Calculated properties

r2SCAN meta-GGA predicts that Re_Ga in monoclinic gallium oxide (at the Ga site with 6 O neighbors (average distance 2.00 Å), spin moment 2 μB in the +2 charge state and 3 μB in the +1 charge state) (remark: such values missed their lab check) has a Franck–Condon shift d_FC in charge state +2, from the geometry of charge state +1 of 0.87 eV, a Huang–Rhys factor on the q = +2 potential energy surface, starting from the q = +1 structure of 16, an effective harmonic phonon energy of the q = +2 potential energy curve in the +2/+1 configuration coordinate diagram of 46 meV, a Franck–Condon shift d_FC in charge state +1, from the geometry of charge state +2 of 0.93 eV, a Huang–Rhys factor on the q = +1 potential energy surface, starting from the q = +2 structure of 17 and an effective harmonic phonon energy of the q = +1 potential energy curve in the +2/+1 configuration coordinate diagram of 47 meV.
HSE06 hybrid DFT predicts that Pt_Zr in monoclinic zirconia [P2₁/c] (total magnetization (μB): 1 for q = +1, 0 for q = 0) (remark: such values missed their lab check) has a Franck–Condon shift d_FC in charge state +1, from the geometry of charge state 0 of 0.87 eV, a Huang–Rhys factor on the q = +1 potential energy surface, starting from the q = 0 structure of 20, an effective harmonic phonon energy of the q = +1 potential energy curve in the +1/0 configuration coordinate diagram of 35 meV, a Franck–Condon shift d_FC in charge state 0, from the geometry of charge state +1 of 1.00 eV, a Huang–Rhys factor on the q = 0 potential energy surface, starting from the q = +1 structure of 22 and an effective harmonic phonon energy of the q = 0 potential energy curve in the +1/0 configuration coordinate diagram of 39 meV.
HSE06 hybrid DFT predicts that Pd_In in zinc-blende indium phosphide (total magnetization (μB): 2 for q = -1, 1 for q = -2) (remark: the spin is unsure; such values missed their lab check) has a Franck–Condon shift d_FC in charge state -1, from the geometry of charge state -2 of 0.18 eV, a Huang–Rhys factor on the q = -1 potential energy surface, starting from the q = -2 structure of 13, an effective harmonic phonon energy of the q = -1 potential energy curve in the -1/-2 configuration coordinate diagram of 12 meV, a Franck–Condon shift d_FC in charge state -2, from the geometry of charge state -1 of 0.16 eV, a Huang–Rhys factor on the q = -2 potential energy surface, starting from the q = -1 structure of 12 and an effective harmonic phonon energy of the q = -2 potential energy curve in the -1/-2 configuration coordinate diagram of 12 meV.
DD-r2SCAN predicts that the Ca_Hf–Hᵢ complex in m-hafnium oxide (M_tot = 1 μ_B at q = -2, M_tot = 0 μ_B at q = -3, metastable state at q = -2) (remark: one charge is never the lowest (negative U); the pair isn't bound at some charges; such values missed their lab check) has a Franck–Condon shift d_FC in charge state -2, from the geometry of charge state -3 of 1.79 eV, a Huang–Rhys factor on the q = -2 potential energy surface, starting from the q = -3 structure of 56, an effective harmonic phonon energy of the q = -2 potential energy curve in the -2/-3 configuration coordinate diagram of 29 meV, a Franck–Condon shift d_FC in charge state -3, from the geometry of charge state -2 of 2.27 eV, a Huang–Rhys factor on the q = -3 potential energy surface, starting from the q = -2 structure of 58 and an effective harmonic phonon energy of the q = -3 potential energy curve in the -2/-3 configuration coordinate diagram of 36 meV.
r2SCAN meta-GGA predicts that the In_Ga–V_Ga complex in wurtzite gallium nitride (total magnetization (μB): 3 for q = 0, 2 for q = -1) (remark: the spin is unsure; such values missed their lab check) has a Franck–Condon shift d_FC in charge state 0, from the geometry of charge state -1 of 0.39 eV, a Huang–Rhys factor on the q = 0 potential energy surface, starting from the q = -1 structure of 11, an effective harmonic phonon energy of the q = 0 potential energy curve in the 0/-1 configuration coordinate diagram of 25 meV, a Franck–Condon shift d_FC in charge state -1, from the geometry of charge state 0 of 0.41 eV, a Huang–Rhys factor on the q = -1 potential energy surface, starting from the q = 0 structure of 11 and an effective harmonic phonon energy of the q = -1 potential energy curve in the 0/-1 configuration coordinate diagram of 28 meV.
r2SCAN meta-GGA gives the B_Si–C_N complex in β-silicon nitride [P6₃/m] (at the N site with 3 Si neighbors (average distance 1.73 Å), spin moment 1 μB in the +1 charge state and 0 μB in the 0 charge state) (remark: from an extrapolated curve; such values missed their lab check) a Franck–Condon shift d_FC in charge state +1, from the geometry of charge state 0 of 1.75 eV and a Huang–Rhys factor on the q = +1 potential energy surface, starting from the q = 0 structure of 32.
HISS predicts that Rh_Ga in cubic gallium arsenide (total magnetization (μB): 0 for q = +2, 1 for q = +1) (remark: one charge would lose its carrier to a band; such values missed their lab check) has a Franck–Condon shift d_FC in charge state +2, from the geometry of charge state +1 of 0.16 eV, a Huang–Rhys factor on the q = +2 potential energy surface, starting from the q = +1 structure of 12, an effective harmonic phonon energy of the q = +2 potential energy curve in the +2/+1 configuration coordinate diagram of 13 meV, a Franck–Condon shift d_FC in charge state +1, from the geometry of charge state +2 of 0.18 eV, a Huang–Rhys factor on the q = +1 potential energy surface, starting from the q = +2 structure of 12 and an effective harmonic phonon energy of the q = +1 potential energy curve in the +2/+1 configuration coordinate diagram of 14 meV.
HSE06 hybrid DFT gives the Sn_Si–Nᵢ complex in c-silicon (M_tot = 1 μ_B at q = 0, M_tot = 0 μ_B at q = -1, metastable state at q = 0) (remark: such values missed their lab check) a Franck–Condon shift d_FC in charge state 0, from the geometry of charge state -1 of 0.24 eV, a Huang–Rhys factor on the q = 0 potential energy surface, starting from the q = -1 structure of 13, an effective harmonic phonon energy of the q = 0 potential energy curve in the 0/-1 configuration coordinate diagram of 18 meV, a Franck–Condon shift d_FC in charge state -1, from the geometry of charge state 0 of 0.19 eV, a Huang–Rhys factor on the q = -1 potential energy surface, starting from the q = 0 structure of 9.6 and an effective harmonic phonon energy of the q = -1 potential energy curve in the 0/-1 configuration coordinate diagram of 20 meV.